Calculated properties

At the r²SCAN+D3(BJ) level, Zr3S2Se2Te2 (space group P-3m1) (+1% biaxial strain in the (0001) plane) shows a strain energy of 1.581 meV atom⁻¹ and a mean in-plane normal stress in the tension-positive convention of 1.108 GPa.

At the PET-OMat-S (machine-learned potential) level, Mo5Ge3 (space group I4/mcm) (-2.25% uniaxial strain along [110], other dimensions held) shows a strain energy of 9.493 meV atom⁻¹ and a uniaxial stress (tension positive) of -9.168 GPa.

At the rMS-RPBEl level, CrPd3 (space group I4/mmm) (-2.4% biaxial strain in the (001) plane) (remark: doubtful) shows a strain energy of 9.676 meV atom⁻¹ and a mean in-plane normal stress in the tension-positive convention of -4.781 GPa.

According to Stillinger-Weber (force field), zinc-blende mercury(II) selenide (+3% shear strain between [001] and [110]) has a strain energy of 1.800 meV atom⁻¹ and a shear stress of 0.679 GPa.

According to PET-OMAD-S+D3(BJ) (machine-learned potential), SrAg2SnS4 (space group I222) (-1.6% uniaxial strain along [010]) has a strain energy of 0.662 meV atom⁻¹ and a uniaxial stress (tension positive) of -0.613 GPa.

According to PET-OMat-S (machine-learned potential), NiRhPdGa (space group F-43m) (+2% biaxial strain in the (001) plane) has a strain energy of 2.630 meV atom⁻¹ and a mean in-plane normal stress in the tension-positive convention of 1.842 GPa.

According to r²SCAN, Be3Zn3S4Te2 (space group P3m1) (+1.5% biaxial strain in the (0001) plane, other dimensions held) has a strain energy of 4.615 meV atom⁻¹ and a mean in-plane normal stress in the tension-positive convention of 2.521 GPa.

According to MEAM (force field), L12 FePt3 (+1.6% biaxial strain in the (001) plane, other dimensions held) (remark: not the ground state) has a strain energy of 11.90 meV atom⁻¹ and a mean in-plane normal stress in the tension-positive convention of 8.026 GPa.

According to PET-MAD-S 1.6 (machine-learned potential), Nb2VNi (space group Ama2) (+1.6% uniaxial strain along [010]) has a strain energy of 1.865 meV atom⁻¹ and a uniaxial stress (tension positive) of 2.421 GPa.

According to Stillinger-Weber (force field), Cd3Hg2ZnTe6 (space group P3m1) (+0.8% biaxial strain in the (0001) plane) has a strain energy of 1.055 meV atom⁻¹ and a mean in-plane normal stress in the tension-positive convention of 0.638 GPa.

According to rigid-ion Morse (force field), SrCu2O2 (space group I4_1/amd) (+2% biaxial strain in the (100) plane) has a strain energy of 5.789 meV atom⁻¹ and a mean in-plane normal stress in the tension-positive convention of 3.191 GPa.

According to PBEsol, CsRbH2 (space group P4/mmm) (-2.4% biaxial strain in the (110) plane) has a strain energy of 3.368 meV atom⁻¹ and a mean in-plane normal stress in the tension-positive convention of -0.928 GPa.

At the r²SCAN level, Rb3SbF6 (space group R3) (+1% biaxial strain in the (0001) plane) shows a strain energy of 0.480 meV atom⁻¹ and a mean in-plane normal stress in the tension-positive convention of 0.603 GPa.

At the PET-OMat-S (machine-learned potential) level, a two-dimensional structure of WMoO6 (-0.8% biaxial strain in its plane) shows a strain energy of 1.691 meV atom⁻¹ and a mean in-plane stress (σxx + σyy)/2 (negative in compression) of -1.906 N/m.

According to CHGNet 0.3.0 (machine-learned potential), HgMg4S5 (space group I-4) (+3% uniaxial strain along [110]) has a strain energy of 1.172 meV atom⁻¹ and a uniaxial stress (tension positive) of 0.587 GPa.

At the PBEsol level, HgAl2Po4 (space group I-4) (+3% biaxial strain in the (001) plane, other dimensions held) shows a strain energy of 10.39 meV atom⁻¹ and a mean in-plane normal stress in the tension-positive convention of 1.538 GPa.

At the MACE-MPA-0 (machine-learned potential) level, Bi2O2Te (bismuth oxytelluride) (space group I4/mmm) (+4.5% shear strain between [100] and [001]) shows a strain energy of 3.040 meV atom⁻¹ and a shear stress of 1.012 GPa.

At the r²SCAN level, Cu2Sb-type manganese aluminum germanide (-0.5% uniaxial strain along [100]) (remark: doubtful) shows a strain energy of 0.160 meV atom⁻¹ and a uniaxial stress (tension positive) of -0.605 GPa.

At the Stillinger-Weber (force field) level, Cd2ZnS2Te (space group P3m1) (-1.5% uniaxial strain along [1-100]) shows a strain energy of 1.695 meV atom⁻¹ and a uniaxial stress (tension positive) of -1.418 GPa.

According to PET-MAD-S 1.6 (machine-learned potential), MgPb4S5 (space group R-3m) (-1.5% uniaxial strain along [11-20], other dimensions held) has a strain energy of 1.583 meV atom⁻¹ and a uniaxial stress (tension positive) of -1.382 GPa.

At the MACE-MPA-0 (machine-learned potential) level, Mn2Co3Pt4Ni3 (space group P2/m) (+3% biaxial strain in the (001) plane) shows a strain energy of 13.83 meV atom⁻¹ and a mean in-plane normal stress in the tension-positive convention of 4.893 GPa.

According to PET-OMat-S (machine-learned potential), Pt2NiAgCo8 (space group P2/m) (-1% uniaxial strain along [010]) has a strain energy of 0.373 meV atom⁻¹ and a uniaxial stress (tension positive) of -0.991 GPa.

At the PBEsol level, GaAl3As4 (space group R3m) (-3% biaxial strain in the (0001) plane) shows a strain energy of 21.72 meV atom⁻¹ and a mean in-plane normal stress in the tension-positive convention of -5.236 GPa.

At the PET-OMat-S (machine-learned potential) level, TiMnPdCd (space group Pmmm) (-1.5% biaxial strain in the (010) plane) (remark: doubtful: it relaxed to a cell whose proportions differ from the given one's by over 8%) shows a strain energy of 3.811 meV atom⁻¹ and a mean in-plane normal stress in the tension-positive convention of -2.686 GPa.

According to SevenNet-0 (machine-learned potential), BaIrF6 (barium hexafluoroiridate(IV)) (space group R-3m) (-1.5% uniaxial strain along [11-20]) has a strain energy of 0.276 meV atom⁻¹ and a uniaxial stress (tension positive) of -0.374 GPa.

At the r²SCAN level, RuIn3 (space group P4_2/mnm) (+0.5% uniaxial strain along [100]) shows a strain energy of 0.198 meV atom⁻¹ and a uniaxial stress (tension positive) of 0.600 GPa.

At the PET-MAD-S 1.6 (machine-learned potential) level, Al5As4Sb (space group Imm2) (+2.4% biaxial strain in the (001) plane) shows a strain energy of 8.218 meV atom⁻¹ and a mean in-plane normal stress in the tension-positive convention of 2.220 GPa.

At the MEAM (force field) level, MnFe6Co (space group P4/mmm) (-0.75% uniaxial strain along [001]) shows a strain energy of 0.279 meV atom⁻¹ and a uniaxial stress (tension positive) of -1.035 GPa.

At the r²SCAN level, η-AuSn4 (space group Ccce) (+1.2% uniaxial strain along [100]) (remark: doubtful) shows a strain energy of 0.930 meV atom⁻¹.

According to MACE-MPA-0 (machine-learned potential), Tl2CuCl2Br2 (space group I4/mmm) (+2% biaxial strain in the (110) plane, other dimensions held) has a strain energy of 1.988 meV atom⁻¹ and a mean in-plane normal stress in the tension-positive convention of 0.464 GPa.

According to PBEsol, Hg2Zn2S3Te (space group R3m) (-0.5% biaxial strain in the (11-20) plane) has a strain energy of 0.307 meV atom⁻¹ and a mean in-plane normal stress in the tension-positive convention of -0.407 GPa.

According to PET-MAD-S 1.6 (machine-learned potential), CoIn3 (space group P4_2/mnm) (-1.6% biaxial strain in the (100) plane) has a strain energy of 4.303 meV atom⁻¹ and a mean in-plane normal stress in the tension-positive convention of -2.176 GPa.